GaHfTe (P4/nmm, #129) was studied in GGA-PBEsol, where its cell volume per atom equals 20.7 Å³ per atom.